Within PBEsol, Rb5AgSOTe in P4mm is found to have an εs of 8.9.
CaIn2O4 in P21/m was studied in r²SCAN+D3(BJ), where its εs equals 13.4.